Computed values

- LiMn2SbO6 (space group R3): DFT (r2SCAN) heat of formation -1.9 eV per atom